First-principles data

LAK on r²SCAN geometries run on amorphous InGaZnO4 of low density (5.53 g/cm³), In atom (with a share of the trapped electrons; neighbours O at 2.13, 2.17, 2.21 and 2.27 Å; nearest metal In at 2.76 Å; 2.05 Å from the defect) at an O vacancy (charge 0; the missing O was bonded to 4 In; nearest metals In at 2.0 Å, In at 2.1 Å, In at 2.5 Å, In at 2.5 Å and Ga at 3.5 Å) (remark: such values missed their lab check, which had only other elements; a learned potential made the glass) finished: QCC C_Q for In-115 = 244 MHz, asymmetry parameter of the nuclear quadrupole interaction = 0.89